[r2SCAN] Ni4Bi3AsP4 (P1, no. 1) (remark: doubtful: it includes the strain energy of another functional's geometry): energy of mixing ΔE_mix (reference states: NiAsP and NiBiP, both in space group Pca21) = 36.60 meV per atom